DFT results

In substituting for Mg (site 1 of 2) in MgS in P63mc (1 in 16) was studied in PBEsol, where its ΔE$_{sub}$ equals 2.8 eV.
Within MACE-MPA-0 (machine-learned potential), W$_{2}$SeTe$_{3}$ in Pm (remark: doubtful: it includes the strain energy of another functional's geometry) is found to have an E$_{form}$ of -0.2 eV/atom.